We ran DFT-HSE06 on an aluminum atom occupying a silicon lattice site (Al<sub>Si</sub>) (next to 4 Ir and 1 Si) in Ir3 La2 Rh1 Si4 (#21) (on 1 of 12 sublattice sites) and found that its substitution energy E<sub>sub</sub> is 0.39 eV.

When a neutral scandium vacancy (V<sub>Sc</sub>) (site 2 of 2) in Al2 N3 Sc1 (#156) (simulation box of 48 atoms) is calculated with DFT-PBEsol, the mean outward relaxation of the nearest neighbours around the defect is 0.100 angstrom and the maximum change in position of a host atom is 0.240 angstrom.

We ran PET-OMAD-S+D3(BJ) (machine-learned potential) on the (11-20) facet of cadmium sulfide (CdS) (#160) (6.2 Å thick film) and found that its γ<sub>surf</sub> is 0.65 J m-2.

When Y substituting for Sc in LiSc2NbN4 (Fmm2) (1 in 8) is calculated with DFT-PBEsol, the calculated largest E<sub>g</sub> near the Fermi energy is 0.622 eV and the calculated HOMO-LUMO gap is 0.622 eV.

When Ca2 Cu4 Ge3 Pt1 (#115) is calculated with DFT-r2SCAN, the a-axis lattice constant is 4.098 angstrom and the c-axis lattice parameter is 10.22 angstrom.

We ran DFT-PBEsol on Ba1 Co1 F6 (#166) (remark: doubtful; without LO-TO splitting) and found that its ω<sub>max</sub>(Γ) is 606 cm-1.

We ran DFT-HSE06 on Si substituting for Sb in InAlPSb (Pmc21) (1 in 8) and found that its calculated largest E<sub>g</sub> near the Fermi energy is 0.762 eV and its calculated HOMO-LUMO gap is 0.000 eV.

We ran HSE12s on Au2 Se4 Sn1 Sr1 (010) (#23) (11.8 Å thick film) and found that its calculated minimum vertical band gap is 1.456 eV.